DFT results

Within Boltzmann equation in r²SCAN, Mg2Be4CO4 in I4/mmm (temperature: 300) is found to have a r2SCAN direction-averaged lattice thermal conductivity κL at 300 K of 28.2 W m⁻¹ K⁻¹, a lattice contribution to the thermal conductivity along the least conducting axis at 300 K, calculated by solving the BTE with the r²SCAN functional of 11.92 W m⁻¹ K⁻¹, a max/min LTC anisotropy at 300 K (DFT-r2SCAN + BTE) of 3.04, a ⟨Γ/ω⟩ (phonon BTE, r2SCAN, 300 K) of 1.26 % and a Wigner coherence term as a fraction of the total lattice thermal conductivity at 300 K (r2SCAN, Boltzmann transport) of 2.76 %.
Li3CuOI3 in R-3 was studied in a learned potential, on a structure that the potential relaxed and DFT didn't, where its volume of the MLFF-optimized structure without DFT optimization equals 24.52 Å³ per atom, its MLFF formation energy E_form of the MLFF-optimised structure without DFT re-optimisation equals -1.100 eV atom⁻¹ and its MLIP energy above competing phases (MLIP-relaxed structure, no DFT relaxation) equals 179 meV/atom.
Within r²SCAN, orthorhombic NaSrCa₂Nb₄O₁₂ in Pmmn is found to have a bulk elastic modulus of 174 GPa.
TlScSe2 in P63/mmc (temperature: 900, bands: hse06, carriers: electrons, doping: 19) was studied in AMSET without the carriers' screening of phonons (r²SCAN's bands fitted to HSE06's, with spin-orbit coupling), where its μn at 900 K from AMSET equals 3 cm²/(V s), its electron mobility μe at 900 K along the second-highest-mobility axis (AMSET) equals 3 cm²/(V s), its ratio of POP to total scattering rate for electrons in the pristine crystal at T = 900 K equals 95 %, its electron POP scattering rate at 900 K (undoped crystal) equals 447.3 per ps, its AMSET carrier mobility at an n-type doping level of 10¹⁹ cm⁻³ and T = 900 K equals 3 cm²/(V s) and its electrical conductivity at an electron concentration of 10¹⁹ cm⁻³ and 900 K (AMSET) equals 4 S/cm.
Within r²SCAN, tetragonal RbCo₂Sb₂ in I4/mmm is found to have a maximum local moment m_max of 1.61 Bohr magnetons, a net magnetization of 0.00 T and a magnitude of the spin polarisation of the Fermi-level density of states of 0.00 %.
Within r²SCAN, orthorhombic La₄Al₄Ge₆Si₁₂O₁₃ in Immm is found to have a bulk elastic modulus of 118 GPa.
Within a thermal average over PBEsol's bands (fitted to HSE06's, with spin-orbit coupling), rhombohedral K₂Ge₂O₃ in R3̄m (carriers: both) is found to have an electron conductivity effective mass (HSE06) of 0.526 m_0.
hexagonal GaAl₃ in P6₃/mmc was studied in r²SCAN, where its density equals 3.86 g/cc, its E_hull (compound itself excluded from the hull) equals 48 meV/atom, its cohesive energy (E_coh) equals 3.36 eV atom⁻¹ and its total density of states (TDOS) at EF equals 0.35 per eV per atom.
Within r²SCAN+rVV10, monoclinic Cd₂ZnBe₇Te₁₀ in C2 is found to have a max. principal κL (300 K, BTE, r2SCAN) of 9.41 W m⁻¹ K⁻¹.
Within r²SCAN+rVV10, orthorhombic Al₅AsP₄(310) in Cmc2₁ is found to have a surface energy per unit area of 1.04 J/m^2.
Within phonons alone in r²SCAN, at 300 K, orthorhombic Zr₂BN in Cmcm is found to have an electron λ_mfp (300 K, r2SCAN, any SOC correction applied) of 7.0 nm and a ρph(300 K) of 31.73 μΩ-cm.
Cs3Al3OSe4S in P-1 (temperature: 300) was studied in r²SCAN, where its c-axis lattice thermal conductivity at 300 K from the Boltzmann transport equation with r2SCAN equals 0.70 W m⁻¹ K⁻¹.
tetragonal strontium dioxide in I4/mmm was studied in DD-r²SCANH with spin-orbit coupling, where its calculated E_gap equals 6.43 eV.
Pt2Se3 in R-3m was studied in r²SCAN+rVV10, where its bulk elastic modulus equals 59 GPa.
tetragonal RuAl₃(111) in I4/mmm was studied in r²SCAN, where its work function φ equals 4.33 eV.
Within r²SCAN, the (101) surface of AgP3 in I-42d is found to have a surface energy per unit area of 0.50 J/m^2.
rock-salt magnesium monosulfide was studied in DD-r²SCANH, where its calculated E_gap equals 4.70 eV.
Within r²SCAN, cubic Rb₄Ga₄Ge₁₉ in P4̄3n is found to have a formation enthalpy of -0.19 eV atom⁻¹.
Within HSE, triclinic (ClF₂)(PF₆) in P1̄ is found to have a calculated E_gap of 5.51 eV.
Within r²SCAN+U, tetragonal Tm₂Mo₂O₇ in I4₁/a (remark: 4f moments left out) is found to have a net magnetization of 0.36 μB/atom.
hexagonal YbCo₂Al₉(202̄1) in P6/mmm (nonmagnetic calculation) was studied in r²SCAN, where its work function φ equals 4.27 eV.
Within r²SCAN+rVV10, Cs2TlInSb2 in P-1 is found to have a net magnetization of 0.00 μB/atom.
Within HSE, monoclinic In₂Ga₂SiTe₄ in C2 is found to have a calculated E_gap of 1.71 eV.
Within Boltzmann equation in r²SCAN, ZrV(BO3)2 in R-3 (temperature: 300) is found to have a ⟨Γ/ω⟩ (phonon BTE, r2SCAN, 300 K) of 1.04 % and a Wigner coherence term as a fraction of the total lattice thermal conductivity at 300 K (r2SCAN, Boltzmann transport) of 2.25 %.
monoclinic ZrTi₃N₃(101) in C2/m was studied in r²SCAN, where its work function φ equals 3.34 eV.
Within r²SCAN, orthorhombic Zr₃WN₆ in Cmc2₁ is found to have an atomic volume of 12.5 Å³ per atom.
Within r²SCAN+D4, trigonal HfTe in P3̄m1 is found to have a density of 10.90 g/cc, an E_hull (compound itself excluded from the hull) of 209 meV/atom and a total density of states (TDOS) at EF of 0.46 per eV per atom.
Within Slack's formula on r²SCAN+U's elastic constants, NbV3O4(PO4)4 in I4 is found to have a Slack-model lattice thermal conductivity κL at 300 K of 6.5 W m⁻¹ K⁻¹.
orthorhombic Ca₂LuInSe₄ in Cmmm was studied in HSE, where its calculated direct gap Eg^dir equals 1.80 eV.
orthorhombic Cu₃Mo₂O₉ in Pnma was studied in r²SCAN+U, where its density equals 4.50 g/cc and its E_hull (compound itself excluded from the hull) equals 9 meV/atom.
tetragonal Ti₃WC₄ in I4/mmm was studied in r²SCAN, where its calculated E_gap equals 0.00 eV.
Mo3P2Te2 in R3m was studied in r²SCAN+D4, where its formation enthalpy equals -0.51 eV atom⁻¹.